Calculated properties

Q: What does r²SCAN give for F at an interstitial site in TiSi2 [Fddd] (most stable site with zero-point energy, F next to 2 Si and 1 Ti, F taken from HF with release of H2) (remark: not checked against measurements)?
A: The dissolution energy including zero-point vibrational energy is 2.59 eV.

Task: estimate the r²SCAN result for an O atom (bonded to 4 Ga; 3.06 Å from the defect) at interstitial H (charge -1; as H on metal; nearest metals Ga at 1.6 Å, Ga at 2.1 Å, Ga at 2.8 Å, Ga at 2.8 Å and Ga at 3.5 Å) in amorphous Ga2O3 (remark: such values missed their lab check; a learned potential made the glass; usually not the lowest form at this charge).
Answer: C_Q (e²qQ/h) of ¹⁷O 2.24 MHz and η (EFG) 0.55

Task: estimate the PBEsol on r2SCAN geometries result for Fe substituting for Al at an intrinsic stacking fault (ISF) on (111) in AlN [F-43m] (in the q = 0 charge state) (remark: not checked against measurements).
Answer: segregation energy at the site closest to the fault plane (negative = bound) 0.123 eV and E_seg at the most stable site near the fault, negative for binding -0.002 eV

Task: estimate the HSE06-D3(BJ)//r2SCAN+rVV10 result for the reaction N-H* + MoCl5 → N-MoCl4* + HCl at a full inhibitor layer of octylphosphonic acid (bound by OctPO3H2 + NH2* → PC8H18O3* + NH3; 4.3 per nm²) on amorphous Si3N4 with 4.3 NH2 and 4.3 NH per nm² (1.16 nm² cell) (remark: not checked against measurements; from a constrained structure, not a true saddle; its edge-sharing tetrahedra may be unusually reactive; one patch of a glass that a learned potential made; other bonds change too; the slab has a lower form).
Answer: TS energy relative to separated reactants 3.95 eV, activation barrier relative to the adsorbed state 4.55 eV and ΔE‡ shift of the TS level by the inhibitor (inhibited − uninhibited, best site on each) 5.22 eV

Task: estimate the r2SCAN ΔSCF on r2SCAN+rVV10 geometries result for a C atom (in C4H12N, which has no bond to the surface; bonded to 3 H and C; one of 2 alike) of reacted HNEt2 (turned into C4H12N (with H from the slab, with no bond to the surface)) on α-cristobalite SiO2(101) slab with single (Q3) silanols at a coverage of 4.9 nm⁻² (adsorbate coverage of 0.61 per nm²) (remark: not checked against measurements; other products may be lower).
Answer: core-level C 1s binding-energy shift (relative to C bonded to 3 H and C in gaseous HNEt2) 0.37 eV, initial-state part of the C 1s shift (relative to C bonded to 3 H and C in gaseous HNEt2) 1.07 eV and final-state (screening) part of the C 1s shift (relative to C bonded to 3 H and C in gaseous HNEt2) -0.70 eV

Task: estimate the PBE0-D3(BJ) result for the gas-phase reaction InMe2(SiH3) → InMe2 + SiH3.
Answer: initial-state In-Si bond length for the ligand that is lost 2.586 Å, summed Wiberg-Mayer bond order to the departing ligand 0.92, inverse compliance constant of the breaking bond 114 N/m, net Bader charge on the leaving group in the reactant -0.20 e and unrelaxed electronic dissociation energy 266 kJ/mol

Task: estimate the PBE0-D3(BJ) result for the gas-phase reaction Ga(OEt) → Ga(OH) + C2H4 (remark: not checked against measurements).
Answer: single-step barrier height in enthalpy at 298 K 262.3 kJ/mol and molar entropy of activation for one step at 298 K and 1 bar 2 J/(mol K)

Q: What does rev-vdW-DF2//r2SCAN+rVV10 give for the etch reaction PbF2(s) + Hacac(g) → PbF(acac)(g) + HF(g) of bulk PbF2 crystal [Fm-3m] (remark: only r2SCAN+rVV10 has a lab check's verdict)?
A: The overall reaction energy, normalised to the number of atoms removed is 2.00 eV.